Task: estimate the r2SCAN+U result for trigonal TlSrMoF6 [P-31c].
Answer: heat of formation -3.04 eV per atom